First-principles data

| compound | space group | system | method | remark | result |
|---|---|---|---|---|---|
| Ta3Cu | P4/mmm | - | EAM (force field) | - | volume 16.5 Å³ per atom |
| krypton dichloride | P4₂/mnm, tetragonal | - | rVV10 | - | volume 40.7 Å³ per atom |
| CaAl2B2O7 | R32 | at 8 GPa | r2SCAN | without LO-TO splitting | highest zone-center phonon 1341 cm⁻¹ |
| VRe₂ | I4/mmm, tetragonal | - | optB88-vdW | - | formation energy -0.21 eV per atom |
| hcp metallic silver | P6₃/mmc, hexagonal | +2% biaxial strain in the (11-20) plane, other dimensions held | GFN1-xTB (tight binding) | - | energy relative to the unstrained cell 10.92 meV/atom; mean in-plane stress, positive in tension 4.311 GPa |
| Hf₃CN₂ | P3̄m1, trigonal | - | PET-OMAD-S (machine-learned potential) | - | elastic constant C44 193.8 GPa; Poisson's ratio (Hill average) 0.231; longitudinal speed of sound in a polycrystal 5.880 km/s; transverse speed of sound in a polycrystal 3.477 km/s; elastic Debye temperature 505.5 K |
| CaPd2As3P | Imm2 | - | PBEsol | doubtful: the cell and its end members may not have kept one structure | energy of mixing from CaPd2P4 and CaPd2As4 in the I4/mmm structure 12.02 meV/atom |
| MgNiO2 | I41/amd | +2% biaxial strain in the (001) plane | PBEsol | not the ground state | magnetic moment 0.45 μB per atom |
| CsRbK₂Au₂Sb₂ | Pm, monoclinic | -1.5% biaxial strain in the (001) plane | r2SCAN | doubtful | mean electronic relative permittivity 6.591; long-wavelength refractive index (mean over directions) 2.567 |
| Cs₂SrOsO₆ | Fm3̄m, cubic | on the lattice of Rb2SrOsO6 | r2SCAN | - | mean distance to the nearest neighbour 2.153 Å; mean distance from the Cs site to its 12 nearest neighbours 3.068 Å |
| IrNi5 | Cmmm | -0.75% biaxial strain in the (010) plane | SevenNet-l3i5 (machine-learned potential) | - | volume 11.3 Å³ per atom |
| VRuIrGa | F-43m | - | HSE06 | without LO-TO splitting | highest zone-center phonon 237 cm⁻¹ |
| Al₆PAs₅ | C222, orthorhombic | -0.75% biaxial strain in the (001) plane | OFR2 | - | energy relative to the unstrained cell 1.026 meV/atom; mean in-plane stress, positive in tension -0.895 GPa |
| V₂W₂CN₃ | Pmm2, orthorhombic | - | rVV10 | - | density of states within about 0.2 eV of the Fermi level 0.302 states/eV per atom |
| CoNi₂Pd | R3̄m, rhombohedral | - | PET-OMat-S (machine-learned potential) | - | lowest optical phonon at the zone centre (negative if imaginary) 78.15 cm⁻¹ |
| LaYCuGe | Amm2, orthorhombic | - | HSE06 | - | transverse speed of sound in a polycrystal 2.317 km/s; elastic Debye temperature 262.8 K |